Computed values

Task: estimate the HSE06 hybrid DFT result for ordered Ge$_{3.5}$Si$_{2.5}$C (R3m) (remark: doubtful: it includes the strain energy of another functional's geometry).
Answer: formation energy 0.39 eV per atom

Q: What does r²SCAN+rVV10 give for Zr$_2$WTiTe$_8$ (C2/m) (remark: doubtful: it includes the strain energy of another functional's geometry)?
A: The formation energy is -0.66 eV per atom.

Task: estimate the r2SCAN meta-GGA result for ordered Ba$_{0.5}$Sr$_{0.5}$Cd$_2$ (F$\bar{4}$3m).
Answer: formation energy -0.32 eV per atom

Task: estimate the r2SCAN meta-GGA result for Np$_2$TaRh$_9$ (P$\bar{3}$m1) (remark: doubtful).
Answer: formation energy -0.57 eV per atom